[PBEsol] single adatom of Rh at a step of type A (square microfacet) on Ag(111) (remark: the same calculation in r2SCAN+rVV10 missed its lab check on barriers; the adatom is metastable, as it's lower once it enters or rearranges the surface): hop barrier on the terrace at the top of the step = 0.101 eV, migration barrier along the step bottom, by hopping = 0.612 eV, step-down diffusion barrier via the hopping mechanism, relative to the upper-edge site = 0.977 eV, Ehrlich–Schwoebel barrier for hopping (step-descent saddle energy minus terrace saddle energy) = 0.801 eV, exchange barrier for interlayer transport down the step, measured from the upper-edge site = 0.098 eV, additional step-edge barrier for exchange descent, taken as descent saddle energy minus terrace saddle energy = -0.078 eV
[HSE06 on r²SCAN geometries] amorphous In-Zn oxide (In:Zn = 5:1), O atom (bonded to 3 In and 1 Zn; 3.02 Å from the defect) at an O vacancy holding one H (charge -1; as H on metal; the missing O was bonded to 3 In; nearest metals In at 1.8 Å, In at 2.1 Å, In at 2.4 Å, In at 3.4 Å and In at 3.6 Å) (remark: such values missed their lab check; a learned potential made the glass; it may ionize in a larger cell; metals trap two of the electrons, and in HSE06 such forms are almost never as stable as charge +1): nuclear quadrupole coupling constant C_Q of ¹⁷O = 1.18 MHz
[r²SCAN ΔSCF on r²SCAN+rVV10 geometries] wurtzite ZnO(10-10) hydroxylated to 3.0 terminal and 3.0 bridging OH plus 3.0 adsorbed H2O per nm², Si atom (in C3H9Si; bonded to 3 C, and to O of the surface) of the adsorbed product of the step O-H* + SiMe3(NMe2) → O-SiMe3* + HNMe2, coverage 0.75 per nm² (remark: its lab check passed, but had no case like this; the product may have lower forms): Si 2p3/2 BE (vs. E_vac of the adsorbate-free surface, one-point calibration to experiment) = 105.04 eV
[ωB97M-V/SMD//B3LYP-D4] the aqueous cleavage of the W-O bond of WO2(OH)-OWO2OH (a cluster model of WO3) by HF, 6 further explicit waters, etchant at 1 mol/L, a path on which the metal first binds the new group (remark: this method missed its lab check; includes the metal's uptake of water; the metal may hold too few waters; forms with a further bridge, which can be much lower, were left out): E_elec(PC) rel. to isolated reactants = -152.1 kJ mol⁻¹
[HSE06] alpha-Al2O3 [R-3c], Mn on Al's site, charge 0, spin 2, about C1 symmetry, nucleus: O with 3 Al at 1.88 to 2.01 Å and 1 Mn at 1.95 Å, 1.95 Å from the atom with the most spin: p contribution to the site's PAW-sphere spin magnetisation = -0.025 electrons
[r2SCAN] amorphous InGaZnO4 of low density (5.24 g/cm³), O atom (bonded to 1 Ga and 2 Zn; 2.75 Å from the defect) at an O vacancy with one H 2.4 Å away (charge -1; as H on metal; the missing O was bonded to 1 Ga and 2 Zn; the metals nearest to the vacant site are Zn at 1.5 Å, Ga at 1.6 Å, Zn at 1.6 Å, Zn at 3.5 Å and Ga at 3.6 Å) (remark: not checked against measurements; a learned potential made the glass; metals trap two of the electrons, and in HSE06 such forms are almost never as stable as charge +1; without the cell's charged background, about 0.2 eV higher per unit of positive charge; with the core hole its sign may differ): initial-state contribution to the O 1s binding energy shift from the average over O atoms in the defect-free film = -0.26 eV, O 1s binding energy shift in the initial-state approximation, relative to the same atom without the defect = 0.11 eV
[LAK on r²SCAN geometries] amorphous gallium zinc oxide with an atomic Ga:Zn ratio of 2:1, O atom (bonded to 2 Ga and 1 Zn at 1.82 to 2.20 Å), defect-free, quenched sample 3 (remark: such values missed their lab check; a learned potential made the glass): nuclear quadrupole coupling constant C_Q of ¹⁷O = 4.21 MHz
[DD-RSH-CAM] Al7BN8 [Cm, #8], substitutional chromium on the aluminum site (CrAl), an ordered alloy, on the 4b site with 4 N neighbours at a mean 1.90 Å (remark: less sure for a partly filled d or f shell; a charge may not be stable; this method missed its lab check): trap level Et − Ev (3+/2+) = 0.10 eV, trap depth Ec − Et (3+/2+) = 5.79 eV
[rev-vdW-DF2] bare Rh(111) substrate, ordered monolayer of the amine C4H11N (R-NH2 → RNH2*, R = butyl), 5.36 molecules per nm², 1 per cell (remark: this kind of calculation missed its lab check; such tilts were far too large): inclination of the molecular tails to the surface normal = 5 deg
[transition-state theory on RPBE//r²SCAN+rVV10] OH/H-terminated Si0.5Ge0.5(100), OH on the dimer Si and H on the dimer Ge, alternating sides along the row, reaction O-H* + WF6 → O-WF5* + HF (first ligand exchange), 1.22 nm² cell (remark: r2SCAN+rVV10 missed its lab check on barriers; one random arrangement of the alloy): lg(r/s⁻¹) per free surface site, gas → TS, 1 Torr, 100 °C = -14.4, lg(r/s⁻¹) per free surface site, gas → TS, 1 Torr, 200 °C = -11.3, lg(r/s⁻¹) per free surface site, gas → TS, 1 Torr, 300 °C = -9.2, lg(r/s⁻¹) per free surface site, gas → TS, 1 Torr, 400 °C = -7.7
[LAK on r²SCAN geometries] amorphous indium gallium oxide with an atomic In:Ga ratio of 1:5, O atom (bonded to 3 Ga; 3.05 Å from the defect) at an O vacancy holding one H (charge -1; as H on metal; the missing O was bonded to 1 In and 2 Ga; nearest metals Ga at 1.7 Å, In at 1.9 Å, Ga at 2.1 Å, Ga at 3.1 Å and Ga at 3.6 Å) (remark: such values missed their lab check; a learned potential made the glass; metals trap two of the electrons, and in HSE06 such forms are almost never as stable as charge +1): nuclear quadrupole coupling constant C_Q of ¹⁷O = 5.15 MHz
[PBEsol on HSE06 geometries] monoclinic Ga2O3, indium-magnesium pair (InGa–MgGa), charge +1, spin 1, on the Ga site with 6 O at a mean 2.00 Å and the Ga site with 6 O at a mean 2.00 Å, about C1 symmetry: total spin population on the Ga atoms = -0.03 electrons, total spin population on the In atoms = 0.00 electrons, total spin population on the Mg atoms = -0.01 electrons, total spin population on the O atoms = 2.03 electrons
[r²SCAN+rVV10//rev-vdW-DF2] Ru(Me-amd)2(CO)2 adsorbed on Ru(0001) precovered with 12.6 Si per nm², 1.59 nm² cell, Me-amd: N,N'-dimethylacetamidinate (remark: the same calculation in rev-vdW-DF2 missed its lab check on clean surfaces; the surface itself rearranges; an adsorbed state may be short-lived; the layer has a lower arrangement that the search missed; the search may have missed a lower arrangement of the layer; the clean surface was searched harder than the layer; it binds differently on the clean surface): change in adsorption energy relative to the clean surface (positive = weaker binding) = 4.52 eV
[r2SCAN] AlAs, oxygen-vacancy pair (OAs–VAl), charge -2, C3v symmetry, local vibrational mode: the 3rd highest of 4, in a phonon gap: proportion of the vibrational mode's kinetic energy localised on the oxygen of the defect = 0.49, fraction of the mode's kinetic energy on an Al atom 1.93 Å from the defect's O (largest fraction among 3 such atoms) = 0.07, kinetic energy distribution (KED) fraction for the 2nd most contributing of 3 Al atoms located 1.93 Å from the defect O = 0.07, fraction of the mode's kinetic energy on an Al atom 1.93 Å from the defect's O (3rd largest fraction among 3 such atoms) = 0.07, modal KE fraction (nearby As, maximum of 3 values) = 0.07, fraction of the mode's kinetic energy on a nearby As atom (2nd largest contribution among 3 such atoms) = 0.07
[RPBE on r²SCAN geometries] fluorinated monoclinic HfO2 ((-111) face) with 18.3 F per nm², after substitution of 2 F for O at 4.6 per nm², one impact of a neutral 50 eV Ar atom, incident along the normal, on a line that passes 0.85 Å from F 2.1 Å below the top and 1.61 Å from Hf 2.9 Å below the top, slab at 0 K (remark: not checked against measurements; one trajectory, not a mean; too near zero to tell its sign): net energy change of the relaxed slab plus any departed species at rest, relative to the pristine slab and the free projectile = 0.06 eV
[LAK on r²SCAN geometries] amorphous In2O3, O atom (bonded to 3 In; 2.53 Å from the defect) at an O vacancy (charge +2; the missing O was bonded to 4 In; nearest metals In at 2.5 Å, In at 2.5 Å, In at 2.5 Å, In at 2.7 Å and In at 3.5 Å) (remark: such values missed their lab check; a learned potential made the glass): nuclear quadrupole coupling constant C_Q of ¹⁷O = 4.57 MHz
[RPBE on r²SCAN geometries] AlV2C [P63/mmc, #194], palladium diffusion by exchange with a vacancy, on Al's site, paired with a vacancy of Al (remark: not checked against measurements; activation energies built on it missed their lab check): activation energy for migration within the (001) plane = 0.82 eV, highest saddle-point energy for solute jumps, relative to the most stable solute–vacancy pair = 0.82 eV
[HSE06 ΔSCF on r²SCAN+rVV10 geometries] bare GaN(10-10), C atom (in C3H7O; bonded to 3 H and C; C-C 1.52 Å) of reacted iPrOH (split into C3H7O (on Ga) and H (on N)), coverage 1.01 per nm² (remark: not checked against measurements; other products may be lower): core-level C 1s binding-energy shift relative to C bonded to 3 H and C in gaseous iPrOH, a mean over 2 such atoms = -1.39 eV
[HSE06 on r²SCAN geometries] a-In–Ga–Zn–O with cation ratio In:Ga:Zn = 2:3:1, O atom (bonded to 3 Ga; 3.05 Å from the defect) at an O vacancy with one H 2.9 Å away (charge -1; as H on metal; the missing O was bonded to 1 In and 2 Ga; the metals nearest to the vacant site are Ga at 1.4 Å, Ga at 1.6 Å, In at 2.2 Å, Ga at 2.8 Å and Ga at 3.5 Å) (remark: such values missed their lab check; a learned potential made the glass; metals trap two of the electrons, and in HSE06 such forms are almost never as stable as charge +1): nuclear quadrupole coupling constant C_Q of ¹⁷O = 4.73 MHz
[rev-vdW-DF2] the reaction CH3* → CH2* + H* on Si-terminated PtSi(011) (axes b < a < c) precovered with 15.8 Si per nm², 1.58 nm² cell (remark: this method missed its lab check on clean surfaces' barriers; the surface itself rearranges; the layer rearranges into a lower form than its reference; the barrier may be too high, as the path starts above the reactants' lowest state; the search may have missed a lower arrangement of the layer): reaction barrier measured from the adsorbed reactant = 2.27 eV
[r²SCAN+rVV10] vacuum-separated ZrO2 (-111) slab containing 6 cation layers and constructed from the monoclinic structure (space group P21/c), bare, doped with 2 La for Zr and 1 O vacancy per 44 Å² cell, dopants in the middle layers (remark: not checked against measurements): dopant-induced mean bond-vector change of cation layer 1 (counted from each surface and averaged over both faces) = 0.09 Å, dopant-induced mean bond-vector change of cation layer 2 (counted from each surface and averaged over both faces) = 0.12 Å, dopant-induced mean bond-vector change of cation layer 3 (counted from each surface and averaged over both faces) = 0.44 Å
[PW6B95-D3(BJ)//ωB97X-D3(BJ)] gas-phase proton-transfer ligand exchange between MoOCl3 and (CH3)2NNH2 forming MoO(CH3N(CH3)NH)Cl2 + HCl (remark: the same calculation in ωB97M-V missed its lab check on activation energies): enthalpy of activation at 298 K (doublet pathway, from separated reactants) = -22.4 kJ mol⁻¹
[HSE06] C-type dysprosia, substitutional lead impurity at the dysprosium site, on the 8a site with 6 O neighbours at a mean 2.28 Å (remark: spin-orbit coupling matters here, and is left out; the host's gap may be too narrow; this method missed its lab check; 4f levels left out): trap level Et − Ev (+/-) = 2.70 eV, trap depth Ec − Et (+/-) = 2.76 eV
[HSE06] low quartz (SiO2), tin-copper pair (Sn_Si–Cu_i), charge 0, spin 1/2, about C1 symmetry, nucleus: O with 1 Si at 1.59 Å and 1 Sn at 1.97 Å, 1.97 Å from the atom with the most spin (remark: this charge is never the stable one): ¹⁷O principal hyperfine coupling constant (smallest in magnitude) = -89.4 MHz, ¹⁷O A-tensor eigenvalue of intermediate magnitude = -89.7 MHz, largest-magnitude principal value of the ¹⁷O hyperfine tensor = -160 MHz, core-polarization contribution to the ¹⁷O isotropic hyperfine coupling constant = 17.9 MHz